Simulation summary

tetragonal AlAg2Y3 (110) in No. 123, 5.0 Å thick film | PET-OMAD-S (machine-learned potential) | surface energy γ 1.00 J/m2
InGa2Al2P5 in I-4m2, Se substituting for P (next to 2 Ga and 2 In), 10% Se | r²SCAN+D3(BJ)-ATM | theoretical largest eigenvalue gap in the neighborhood of the Fermi level 1.620 eV | theoretical HOMO-LUMO gap 0.000 eV
tetragonal MgCaBa6 (100) in No. 139, 6.4 Å thick film | DFT-r2SCAN | surface energy γ 0.31 J/m2
triclinic Nb2TaSi4Ge2 in No. 1 | PET-OMAD-S (machine-learned potential) | bulk modulus B0 163 GPa